compound, symmetry, case, method, remark, result
monoclinic TlAlI4, P2_1/c, "(100)-oriented surface, terminated by 2 I, with Tl beneath", r²SCAN+rVV10, -, direction-averaged surface stress (tensile positive) 0.2 N/m
CdGa4Sb4Se, R3m, "In on Cd's site, in the growth that favours it most", r²SCAN+rVV10 with HSE06 band edges, -, charge-state +1 formation energy (EF at the VB maximum) -0.01 eV; charge-state 0 formation energy (EF at the VB maximum) 0.78 eV; charge-state -1 formation energy (EF at the VB maximum) 1.83 eV
hexagonal TiNb4S8, P6_3/mmc, "(0001)-oriented surface, Ti-terminated, with 4 S beneath and, on the other side, terminated by 4 S, with 4 Nb beneath", r²SCAN, -, mean E_surf 0.87 J m⁻²; half the trace of the mean surface stress tensor (tensile positive) -0.3 N/m
monoclinic HfO2, -, S_O-Sc_Hf, PBE0, a level of S_O–Sc_Hf may be missing, binding energy of the complex for S_O•••• + Sc_Hf′ -> (S_O–Sc_Hf)••• (positive = bound) 1.48 eV; binding energy of the complex for S_O•• + Sc_Hf′ -> (S_O–Sc_Hf)• (positive = bound) 1.00 eV; binding energy of the complex for S_O× + Sc_Hf′ -> (S_O–Sc_Hf)′ (positive = bound) 0.33 eV
hexagonal Hf2ZrCu6, P6/mmm, "neutral point defect V_Cu, Cu-rich", r²SCAN, -, defect formation energy 1.54 eV
n = 2 Ruddlesden–Popper Sr3Ti2O7, -, point defect O_i, r²SCAN with HSE06 band edges, -, (+/0) defect level above the top of the valence band 0.83 eV; (+/0) defect level below the bottom of the conduction band 2.61 eV; (0/2-) defect level above the top of the valence band 2.33 eV; (0/2-) defect level below the bottom of the conduction band 1.11 eV
rhombohedral LiRuF6, R-3, "(01-12)-oriented surface, F-terminated, with 2 F beneath, from the bulk band edges", HSE06, -, electron affinity χ 6.95 eV
wurtzite AlN, -, B_Al-Hf_Al, PBE0, -, (2+/+) defect level above the top of the valence band 0.56 eV; (+/0) defect level above the top of the valence band 5.08 eV; (0/-) defect level above the top of the valence band 5.43 eV